{"compound": "a Ge dangling bond (backed by three Si) near the interface of SiO2 on relaxed Si0.75Ge0.25(001)", "system": "0.5 Å into the Si0.75Ge0.25 from interface 2, total charge 0, reaction: Ge• + NH3 → Ge-NH2 + H", "method": "HSE06", "remark": "one path at one site in one model; the bonds that change differ from those named; the released atom ends up bonded, not free; an end point may not be fully relaxed; not checked against measurements", "energy of the transition state relative to the neutral dangling bond alone and NH3 in the gas [eV]": 1.82}